Calculated properties

Crystal, Space group, Functional, Result
CsGaSe3, "P21/c, monoclinic", r²SCAN+rVV10, conduction-band effective mass 1.00 mₑ
Y3Si2O6Cl5, "C2/m, monoclinic", DFT (r2SCAN), hole effective mass along the b axis 3.0 mₑ; hole effective mass m_h* at 9° from [001] 5.3 mₑ; hole effective mass m_h* at 9° from the (100) normal 15 mₑ
PbBi2F8, C2/m, hybrid DFT (HSE06), theoretical E_gap 5.74 eV
TlSr2CaCu2O7, "P4/mmm, tetragonal", DFT (r2SCAN), Tl 6s PDOS at E_F (states/eV/Tl atom) 0.006; Tl 6p PDOS at E_F (states/eV/Tl atom) 0.006; Sr 4d PDOS at E_F (states/eV/Sr atom) 0.006; Ca 3d PDOS at E_F (states/eV/Ca atom) 0.004; Cu 3d PDOS at E_F (states/eV/Cu atom) 0.38; O 2p PDOS at E_F (states/eV/O atom) 0.13
Rb2BaHg2Se4, "C2/m, monoclinic", r²SCAN + SOC, SOC-induced valence-band spin splitting 0.00 meV; VB spin-splitting coefficient α 0.00 eV Å; CB spin splitting 0.00 meV; linear spin-splitting coefficient of the conduction band 0.00 eV Å
La2PtAuZn4, "Amm2, orthorhombic", DFT (r2SCAN), resistivity–mean free path product along the worst axis 22.5 ×10⁻¹⁶ Ω m²
NbPdGa, "I4mm, tetragonal", DFT (r2SCAN), K_0 183 GPa
Ag3SnTe4, "I-42m, tetragonal", r²SCAN+rVV10, interband part of Im ε(ω) at a photon energy of 3 eV 5.4; interband part of Im ε(ω) at a photon energy of 5 eV 8.3
Hf6RuRh5, "Cmmm, orthorhombic", DFT (r2SCAN), Hf 5d PDOS at E_F (states/eV/Hf atom) 0.71; Ru 4d PDOS at E_F (states/eV/Ru atom) 0.51; Rh 4d PDOS at E_F (states/eV/Rh atom) 0.73
HfPd3In2, "Cmmm, orthorhombic", DFT (r2SCAN), Hf 5d PDOS at E_F (states/eV/Hf atom) 0.59; Pd 4d PDOS at E_F (states/eV/Pd atom) 0.14; In 5s PDOS at E_F (states/eV/In atom) 0.052; In 5p PDOS at E_F (states/eV/In atom) 0.23
Sc2Rh3In, "P4/mmm, tetragonal", DFT (r2SCAN), size of the In NMR quadrupolar coupling C_Q 73.8 MHz; highest ν_NQR(In) 12.3 MHz
YRuGe2, "P21/m, monoclinic", DFT (r2SCAN), "optical dielectric constant (real part, 633 nm) 2.5; imaginary part of the dielectric function at 633 nm 17"
Ta4NiRh, "I422, tetragonal", DFT (r2SCAN), d_NN(Ni–Rh) 2.50 Å; d_NN(Ta–Ni) 2.66 Å
Ti3O(PO4)3, "P21/m, monoclinic", hybrid DFT (HSE06), theoretical E_gap 1.91 eV
FeAlSi, "I4mm, tetragonal", DFT (r2SCAN), ΔE_f -0.23 eV per atom
RbLiCuF6, "Imma, orthorhombic", r²SCAN shifted to the HSE06 gap, energy at which direct absorption first reaches 10 per micrometre 0.73 eV; η_max of an ideal 0.5 μm thick solar cell (direct transitions only) 15.3 %